Calculated properties

Crystal; Symmetry; Case; Theory; Remark; Result
C; Fd-3m; Mg on C's site next to S on C's site, charge -1, spin 1/2, about Cs symmetry, nucleus: C with 4 C at 1.54 to 1.55 Å, 3.07 Å from the atom with the most spin; HSE; "this charge is never the stable one; probably depends on the cell's size"; "¹³C isotropic hyperfine parameter a_iso 35.0 MHz; dipolar ¹³C hyperfine coupling constant T (A∥ = a_iso + 2T) 0.86 MHz; Voronoi atomic spin population ρ 0.009 electrons; Ns↑ − Ns↓ in the atom's PAW sphere 0.004 electrons; p contribution to the site's PAW-sphere spin magnetisation 0.003 electrons"
4H-carborundum; -; Ga_Si–O_C center, 4H polytype, charge 0, spin 1/2, on the hexagonal site of Si and the quasi-cubic site of C, about C1 symmetry, nucleus: C with 4 Si at 1.88 to 1.89 Å, 4.58 Å from the atom with the most spin; r²SCAN on HSE06 geometries; in a test radical the isotropic part was over 25% off the all-electron value; "¹³C isotropic hyperfine parameter a_iso 31.3 MHz; dipolar ¹³C hyperfine coupling constant T (A∥ = a_iso + 2T) 1.28 MHz"